formula & space group & case & functional & result \\
\hline
monoclinic C$_{12}$H$_{12}$S$_{4}$ & P2$_{1}$/c & at 1 GPa & r²SCAN+D3(BJ) & lattice constant a 6.135 Å; lattice constant b 13.61 Å; lattice constant c 12.70 Å; density 1.786 g/cm³; mean distance to the nearest neighbour 1.238 Å; shortest distance from S to its first shell of neighbours 1.735 Å \\
monoclinic BiSb$_{3}$S$_{3}$Te$_{3}$ & Pm & - & r²SCAN+D3(BJ) & lattice constant a 7.194 Å; lattice constant b 4.131 Å; lattice constant c 10.34 Å; density 5.861 g/cm³; mean distance to the nearest neighbour 2.724 Å; β of the conventional cell 103.8 ° \\
Hf4CuAg3Ge8 & I-42m & - & DFT (r2SCAN) & lattice constant a 5.401 Å; lattice constant c 18.95 Å; density 10.11 g/cm³; mean distance to the nearest neighbour 2.699 Å \\
hexagonal Cu$_{4}$PdSr & P-6m2 & -0.75% biaxial strain in the (0001) plane & DFT (r2SCAN) & lattice constant a 5.195 Å; lattice constant c 4.137 Å; density 7.696 g/cm³; mean distance to the nearest neighbour 2.616 Å; shortest distance from Pd to its first shell of neighbours 2.579 Å; longest distance from Pd to its first shell of neighbours 2.579 Å \\